{"compound": "SnSTe", "system": "2D sheet", "method": "PBEsol+SOC", "average DOS within approximately ±0.2 eV of the Fermi level [states/eV per atom]": 0.607}
{"compound": "Ni2InGe", "space_group": "Fm-3m", "method": "PBEsol", "average DOS within approximately ±0.2 eV of the Fermi level [states/eV per atom]": 0.390, "average band velocity magnitude at E_F [10⁵ m/s]": 6.208}
{"compound": "YbSi", "space_group": "Cmcm", "system": "-0.8% uniaxial strain along [100]", "method": "r2SCAN+D3(BJ)", "average DOS within approximately ±0.2 eV of the Fermi level [states/eV per atom]": 0.326, "average band velocity magnitude at E_F [10⁵ m/s]": 3.916, "E(ε) − E(0) [meV atom⁻¹]": 0.408, "applied uniaxial stress (σ > 0 for tension) [GPa]": -0.721}
{"compound": "TaWS2Se2", "system": "sheet, +1.6% uniaxial strain in its plane, at right angles to a shortest lattice vector, other dimensions held", "method": "PBEsol", "average DOS within approximately ±0.2 eV of the Fermi level [states/eV per atom]": 0.462, "E(ε) − E(0) [meV atom⁻¹]": 2.545, "uniaxial stress (tension positive) [N/m]": 1.854}
{"compound": "MoWP2I2", "space_group": "P-6m2", "method": "rVV10", "average DOS within approximately ±0.2 eV of the Fermi level [states/eV per atom]": 0.691}
{"compound": "WC-type NbN", "space_group": "P-6m2", "system": "-1% uniaxial strain along [0001]", "method": "PBEsol", "average DOS within approximately ±0.2 eV of the Fermi level [states/eV per atom]": 0.127, "E(ε) − E(0) [meV atom⁻¹]": 2.726, "applied uniaxial stress (σ > 0 for tension) [GPa]": -7.796}
{"compound": "Pd3Ag3Sn2", "space_group": "Pmm2", "method": "SCAN", "average DOS within approximately ±0.2 eV of the Fermi level [states/eV per atom]": 0.379}
{"compound": "Fe2CoNi", "space_group": "Pmmm", "system": "+2% biaxial strain in the (100) plane", "method": "PBE", "average DOS within approximately ±0.2 eV of the Fermi level [states/eV per atom]": 1.012, "average band velocity magnitude at E_F [10⁵ m/s]": 2.959, "degree of spin polarisation around E_F [%]": -53.54, "maximum spin magnetic moment on a single atom [μB]": 2.583}
{"compound": "MoSn", "space_group": "P6_3mc", "method": "PBE", "remark": "doubtful", "average DOS within approximately ±0.2 eV of the Fermi level [states/eV per atom]": 0.438}
{"compound": "W2TiGeSi5", "space_group": "I4mm", "method": "r2SCAN+rVV10", "average DOS within approximately ±0.2 eV of the Fermi level [states/eV per atom]": 0.218}
{"compound": "Sr2TiRuO6", "space_group": "I4/m", "system": "+0.8% biaxial strain in the (001) plane", "method": "LAK", "average DOS within approximately ±0.2 eV of the Fermi level [states/eV per atom]": 0.214, "degree of spin polarisation around E_F [%]": -100, "maximum spin magnetic moment on a single atom [μB]": 1.489}
{"compound": "Nb3RuN4", "space_group": "P3m1", "method": "PBE", "average DOS within approximately ±0.2 eV of the Fermi level [states/eV per atom]": 0.427}
{"compound": "GeSi7", "space_group": "R3", "system": "+2.4% biaxial strain in the (0001) plane", "method": "PBE", "average DOS within approximately ±0.2 eV of the Fermi level [states/eV per atom]": 0.098}
{"compound": "Sc2YN3", "space_group": "P-3m1", "system": "+1% biaxial strain in the (0001) plane, other dimensions held", "method": "PBEsol", "average DOS within approximately ±0.2 eV of the Fermi level [states/eV per atom]": 0.026, "E(ε) − E(0) [meV atom⁻¹]": 3.397, "mean in-plane normal stress in the tension-positive convention [GPa]": 4.639}
{"compound": "As", "space_group": "Pm-3m", "method": "PBEsol", "average DOS within approximately ±0.2 eV of the Fermi level [states/eV per atom]": 0.421}
{"compound": "TaNbAs2", "space_group": "Pmm2", "method": "r2SCAN", "average DOS within approximately ±0.2 eV of the Fermi level [states/eV per atom]": 0.162}